{"formula": "platinum scandium chloride (PtSc₆Cl₁₀)", "sg": "P-1, no. 2", "xc": "HSEsol", "calculated least direct gap [eV]": 1.42, "calculated band gap with spin-orbit coupling [eV]": 1.22, "density [g/cm³]": 3.39, "energy above competing phases [meV/atom]": 18}
{"formula": "HgBaKS₂F", "sg": "Pmmn, no. 59", "xc": "HSE06", "calculated least direct gap [eV]": 2.19}
{"formula": "Al₆In₆Ba₃Si₆O₃₂F₂", "sg": "P-1, no. 2", "xc": "HSE06", "calculated least direct gap [eV]": 3.90, "calculated band gap with spin-orbit coupling [eV]": 3.89}
{"formula": "LiLa2LuSi2O8F2", "sg": "P-1", "xc": "HSE06", "calculated least direct gap [eV]": 7.12}